With r²SCAN, we obtain for rhombohedral BaCuZnGa (R3m) an optical dielectric constant (real part, 633 nm) of -6.1 and a dielectric loss factor ε″ at 633 nm wavelength of 14.
With r²SCAN+rVV10, we obtain for triclinic C$_{16}$H$_{17}$AlBrNS (P$\bar{1}$) an EFG V$_{zz}$ (Br) of 74.2 ×10²¹ V/m², an EFG asymmetry parameter η at the Br site of 0.13, a magnitude of the Br quadrupole coupling constant of 554 MHz and a Br NQR frequency ν$_{NQR}$ (highest line) of 278 MHz.
Calculations on trigonal CsTmSnCl$_{6}$ (P312) with r²SCAN+rVV10 shifted to the HSE06 gap yield a refractive index for 589 nm light polarised normal to the c axis of 1.81 and an index of refraction for c-polarized light (589 nm) of 1.76.
Calculations on Rb2TiI2Cl4 (I4/mmm) with r²SCAN+rVV10 yield a volume per atom of 31.6 A^3/atom.
Calculations on (NH4)2CdNi(SCN)6 (P21/c) with r²SCAN+rVV10 yield a d$_{NN}$(N–H) of 1.03 angstrom, a d$_{NN}$(C–N) of 1.17 angstrom, a d$_{NN}$(C–S) of 1.64 angstrom, a d$_{NN}$(Ni–N) of 2.03 angstrom and a d$_{NN}$(Cd–S) of 2.70 angstrom.
With r²SCAN, we obtain for monoclinic FeIr$_{2}$ (C2/m) an elastic tensor component C$_{46}$ of 9.1 GPa.
Calculations on orthorhombic Y$_{2}$CoC$_{4}$ (Ibam) with r²SCAN yield a shear modulus μ of 67.3 GPa, a Young's modulus of 175 GPa, a Poisson coefficient of 0.30, a calculated density of 5.24 g cm⁻³, a hydrostatic bulk modulus of 144 GPa and a universal anisotropy index A^U of 0.73.
Calculations on Ca3TiTa3N8 (R-3m) with r²SCAN yield a volume-normalized absorption cross section of a small nanosphere in water (400–700 nm) of 6.0 μm²/μm³ and a volume-normalized absorption cross section of a small nanosphere in water (700–1350 nm) of 11 μm²/μm³.